Computed values

With HSE06 hybrid DFT, we obtain for Pb on Ga's site in zinc-blende GaSb in F-43m a shortest Pb–Sb separation, defect charge +1 of 2.83 Å and a distance of the Pb atom from the lattice site, charge +1 of 0.11 Å.